Computed values

With rSCAN, we obtain for TaNbRu2 (P4/mmm) a formation energy of -0.32 eV atom⁻¹.